Computed values

Crystal  Space group  Case  Method  Remark  Result
Ca5Al2As6  Pbam  H interstitial defect  the study of a defect (r²SCAN+rVV10, against HSE06's band edges)  -  defect's formation energy in mid-gap, under the growth that favours it 1.26 eV
SrNdGaO4  Pnma  -  r²SCAN  4f moments left out  net moment 0.00 μB per atom
CaPd2As2  Pccn  -  r²SCAN  -  energy of formation -0.80 eV per atom
Ti3Al7  P-4m2  -  r²SCAN  -  shear modulus 89 GPa; Young's modulus 212 GPa